First-principles data

* AgMgF5 (space group P-1, triclinic): r2SCAN heat of formation -2.29 eV/atom
* GaAlN2 (space group I-42d): PBE heat of formation -0.89 eV/atom
* ZrTiF6 (space group Fm-3m): HSE06 heat of formation -3.70 eV/atom
* La2CdSnO6 (space group R3): r2SCAN heat of formation -2.67 eV/atom